Q: What does RPBE on r2SCAN geometries give for an interstitial W atom (W_i) in Mo2N (I4_1/amd) (remark: not checked against measurements; the host's order may not be its lowest; the perfect host can distort, which makes this less sure; the ideal crystal is unstable in this method; a lower, rearranged form of the interstitial may be missing; it pushes an atom of Mo off its site)?
A: The E_sol(W) vs. bulk W is 6.50 eV.

Task: estimate the RPBE on r2SCAN geometries result for a W substitutional on Nb (W_Nb) in NbC (Fm-3m) (remark: not checked against measurements; the ideal crystal is unstable in this method).
Answer: dissolution energy of W with elemental bulk W and Nb as reference states 1.57 eV

Q: What does r2SCAN+rVV10 on r2SCAN geometries give for an extra zinc atom in a borosilicate glass with four B to 15 Si atoms (net charge 0, mean of per-cell minimum-energy sites) (remark: not checked against measurements; the glass is a bond-switching model)?
A: The insertion energy relative to bulk Zn is 1.32 eV and the formation energy with μ_Zn set to the energy of an isolated Zn atom is -0.37 eV.

Q: What does PBEsol on r2SCAN geometries give for a Zn substitutional on N (Zn_N) in HfN (Fm-3m) (chemical-potential range limited by precipitation of the pure elements or by vacancies forming spontaneously, without other compounds as competing phases) (remark: not checked against measurements)?
A: The defect formation energy of dissolved Zn, Hf-rich chemical potentials, bulk Zn reference is 3.52 eV and the defect formation energy of dissolved Zn, N-rich chemical potentials, bulk Zn reference is 5.42 eV.